gas-phase reaction Al(N(CH3)2)2(CH3O) → AlH(N(CH3)2)2 + HCHO by r2SCAN-D4//PBE0-D3(BJ) (remark: the same calculation in ωB97M-V missed its lab check on main-group barriers; the saddle lies below the separated products) -> one-step enthalpy of activation, 298 K 198.6 kJ/mol
reaction Mo(CH2CHCH2)Cp(CO)2* → Mo(CH2CHCH2)(CO)2* + (Cp)* on Mo(110) precovered with 4.6 H per nm², in-plane cell area 1.75 nm² by r2SCAN+rVV10//rev-vdW-DF2 (remark: the same calculation in rev-vdW-DF2 missed its lab check on clean surfaces' barriers; DFT didn't follow the whole path) -> ETS − E(gas-phase reactant) -3.73 eV
monoclinic HfO₂, substitutional Ir impurity at the Hf site, total spin moment of 1 μB in the -4 charge state and 0 μB in the -5 charge state, with a metastable structure in the -4 charge state by HISS (remark: it has rearranged away from the named sites; one charge is never the lowest (negative U); an unsure charge correction; the host also self-traps holes; such values missed their lab check) -> luminescence band width at 0 K for capture of a hole by the defect with charge -5 0.50 eV
gas-phase reaction BH2(OH) → BH(OH) + H by CCSD(T)//PBE0-D3(BJ) (remark: not checked against measurements) -> reaction enthalpy for bond cleavage at 298 K 434.9 kJ/mol
HfZrO4 (Pc), Mn on Hf's site, net spin 4 μB at charge -1 and 5 μB at charge -2 by HISS (remark: such values missed their lab check) -> vertical emission energy for recombination of a conduction band electron with the defect in charge state -1 1.72 eV, vertical defect-to-conduction-band transition energy, initial charge -2 4.98 eV
silanol-terminated alpha-cristobalite SiO₂ (101) surface, 4.9 OH nm⁻², all single silanols, etch step (*NH)2(*O)SiF + HF(g) → (*NH)(*O)SiF2···*NH2 (HF adding across the Si-N back bond; NH in place of two of the site's O neighbours), surface area of 1.63 nm² per cell by r2SCAN+rVV10 (remark: this method missed its lab check on barriers; a lower path may exist) -> E(TS) − E(adsorbed state) 0.92 eV, transition state energy with respect to the separated reactants 0.31 eV, Ea,rev 0.73 eV
fluorine–lanthanum neutral-atom pair in isolation, lowest electronic state obtained, classical binary collision, repulsive part of the potential only, energy in the centre-of-mass frame by scalar-relativistic CCSD(T) (remark: not checked against measurements) -> momentum transfer cross-section σmt at a collision energy of 100 eV 3.13 Å², momentum transfer cross-section σmt at a collision energy of 300 eV 1.99 Å², momentum transfer cross-section σmt at a collision energy of 1000 eV 0.999 Å²
antipolar orthorhombic (Pbca) HfO₂ doped with 6.25 cat.% Ce, coherent with the (111) plane of the polar phase at +1% biaxial strain, in its own most stable orientation, one SQS supercell (Hf₃₀Ce₂O₆₄) by r2SCAN+rVV10 -> Bader charge of Ce (average) 2.42 e, Bader charge of Hf (average) 2.73 e, Bader charge of O (average) -1.36 e
amorphous In-Ga-Zn-O (In:Ga:Zn = 1:1:4), O atom (bonded to 1 In and 3 Zn; 3.70 Å from the defect) at interstitial H (charge +1; as a hydroxyl; nearest metals Zn at 2.5 Å, Zn at 2.5 Å, Zn at 2.6 Å, Zn at 2.7 Å and Ga at 3.2 Å) by r²SCAN (remark: not checked against measurements; a learned potential made the glass; without the cell's charged background, about 0.2 eV higher per unit of positive charge; with the core hole its sign may differ) -> initial-state ΔBE(O 1s) vs. the O mean in the defect-free film 0.48 eV, initial-state O 1s core-level binding energy shift relative to the same atom in the defect-free structure 0.08 eV
amorphous Si3N4 with 4.3 NH2 and 4.3 NH per nm², reaction Mo(CO)6 → Mo(CO)5* + CO at a full inhibitor layer of benzotriazole (bound by benzotriazole + NH2* → C6H4N3* + NH3; 3.4 per nm²), 1.16 nm² cell, gas at 10 Pa by transition-state theory on optB88-vdW//r2SCAN+rVV10 (remark: not checked against measurements; a higher saddle may lie on the way; from a constrained structure, not a true saddle; its edge-sharing tetrahedra may be unusually reactive; one patch of a glass that a learned potential made; the constraint may raise the top; the slab has a lower form; with estimated vibrations) -> log10 of the first-order rate constant for reaction of the adsorbed species, in s⁻¹, at 250 °C -20.5
single Sb atom on a suspended 1T-PtSe₂ monolayer containing a single Pt vacancy by HSE06+rVV10 on r2SCAN+rVV10 geometries (remark: the same calculation in r2SCAN+rVV10 missed its lab check; a much deeper state that heals the lattice may be missing; a lower state that displaces an atom of the sheet isn't counted) -> binding energy at the global-minimum site with respect to the free atom, positive if bound 4.05 eV, energy relative to an adatom on the pristine sheet at its deepest site -2.83 eV
adsorbed Al(N(CH₃)₂)Br₂ on γ-TiAl(110) with Al termination by r2SCAN+rVV10//rev-vdW-DF2 (remark: the same calculation in rev-vdW-DF2 missed its lab check on binding energies; the slab's lower magnetic state isn't used) -> adsorption free energy in the harmonic approximation at 200 °C and 10 Pa -1.22 eV, adsorption free energy in the harmonic approximation at 300 °C and 10 Pa -0.93 eV, adsorption free energy in the harmonic approximation at 400 °C and 10 Pa -0.64 eV
Si, substitutional Zn atom, charge state -2 by HSE06 (partly with r2SCAN force constants) + T-matrix (remark: not checked against measurements) -> phonon frequency at the scattering resonance 2.9 THz
amorphous In-Zn oxide (In:Zn = 1:5), Zn atom (bonded to 4 O at 1.93 to 2.10 Å), defect-free, quenched sample 2 by HSE06 on r2SCAN geometries (remark: such values missed their lab check; a learned potential made the glass; the sign means little, as η is near 1) -> nuclear quadrupole coupling constant C_Q of ⁶⁷Zn -17.1 MHz
SiI3 adsorbed on Co/Si-terminated CoSi(100) by optB88-vdW//rev-vdW-DF2 (remark: the same calculation in rev-vdW-DF2 missed its lab check; some starts fell apart, so it may be short-lived) -> formation energy E_f with respect to gaseous HI, SiH₄ and H₂ -4.70 eV
amorphous In-Zn oxide (In:Zn = 1:2), O atom (bonded to 2 In and 2 Zn; 3.15 Å from the defect) at an O vacancy (charge 0; the missing O was bonded to 1 In and 3 Zn; nearest metals In at 1.3 Å, Zn at 1.7 Å, Zn at 2.4 Å, Zn at 2.6 Å and Zn at 3.5 Å) by r²SCAN (remark: not checked against measurements; a learned potential made the glass; with the core hole its sign may differ) -> initial-state ΔBE(O 1s) vs. the O mean in the defect-free film 0.11 eV, initial-state O 1s core-level binding energy shift relative to the same atom in the defect-free structure 0.15 eV
initially bare TiN(100), after replacing 11.2 N per nm² by 2 O each, removal of one surface atom as NO(g), 0.71 nm² cell by RPBE//r2SCAN+rVV10 (remark: not checked against measurements; a rebuilt layer, which a real surface needn't reach; an upper bound; r2SCAN+rVV10's magnetism here may be an artefact) -> energy of removal at the most favourable site found, using surface ligands where any are needed 8.03 eV
the gas-phase reaction HfCpCl3 + Si(OOH)(OSiH3)3 → Hf(OOSi(OSiH3)3)CpCl2 + HCl, second reactant: a molecular model of a hydroperoxide; surface modeled: silica by r2SCAN-D4//ωB97X-D3(BJ) (remark: not checked against measurements; the new group bends back onto the metal, which a surface may not allow) -> enthalpy of reaction at 298 K -18.6 kJ/mol
SiClF₃* -> SiClF₂* + F* on RhSi(011) with the MnP structure, Si-terminated, in the b < a < c setting by harmonic transition-state theory on rev-vdW-DF2 (remark: this method missed its lab check on barriers) -> log10 of the forward rate constant in s⁻¹ at 200 °C 4.5, log10 of the forward rate constant in s⁻¹ at 300 °C 5.9, log10 of the forward rate constant in s⁻¹ at 400 °C 6.8, log10 of the reverse rate constant in s⁻¹ at 300 °C, per site at unit coverages -3.7, base-10 logarithm of the reactive sticking coefficient at 300 °C -7.5
bare Ta(110), ordered monolayer of the phosphonic acid C8H19O3P (R-PO(OH)2 → RPO3H* + ½ H2, R = octyl), 5.21 molecules per nm², 2 per cell by r2SCAN+rVV10 on rev-vdW-DF2 geometries (remark: not checked against measurements) -> reaction energy per molecule relative to the uncoated surface and gas-phase molecules (negative = favorable) -3.70 eV, work function of the surface without the monolayer 5.00 eV
non-crystalline HfSiO₄, one Kr atom, bottleneck geometry for a single cell: centre to nearest atom of the empty glass 1.86 Å, ring composition 1 Hf, 5 Si and 6 O, shortest guest–glass separation Kr···O 2.58 Å by rev-vdW-DF2 on r2SCAN+rVV10 geometries (remark: not checked against measurements; a learned potential made the glass) -> bottleneck energy of the easiest permeation path through the glass, relative to the permeant in vacuum 3.03 eV, diffusion energy barrier ΔE_diff (top of the easiest pathway through the glass, with the lowest-energy site as zero) 2.73 eV
RhAl (Pm3̄m), anti-site disordering, S_LRO = 0.75, versus 1 for the ordered crystal and 0 for random site occupancy, static ions, orientational average by LDA + Kubo-Greenwood on PBEsol geometries (remark: not checked against measurements) -> ρ0 178 micro-ohm cm
Σ21 (541)[-111] symmetric tilt grain boundary in fcc Au by PBEsol + Landauer transport (remark: the same calculation in r2SCAN missed its lab check; may depend on the cell's size) -> RA product 0.134 fΩ m², ⟨R⟩, average electron reflection probability 10.7 %, area-normalized Landauer conductance 0.7968 ×10¹⁵ S/m²
F-43m 3C-SiC with 1.56% Ga occupancy of the C site (7.6×10²⁰ cm⁻³), periodic dopants in the neutral charge state, lattice vectors of the r2SCAN-relaxed undoped host, spin-orbit effects omitted by LAK on r2SCAN geometries (remark: not checked against measurements) -> computed mean energy of the lowest minority-spin impurity band in the gap (above the valence band edge) 1.08 eV, computed bottom of the lowest minority-spin impurity band in the gap (above the valence band edge) 0.92 eV, computed top of the lowest minority-spin impurity band in the gap (above the valence band edge) 1.51 eV, fractional occupancy of the lowest in-gap impurity band in the minority spin channel 96 %, share on Ga of the lowest minority-spin impurity band in the gap 31 %, contribution of the neighbors of Ga to the lowest minority-spin impurity band in the gap 28 %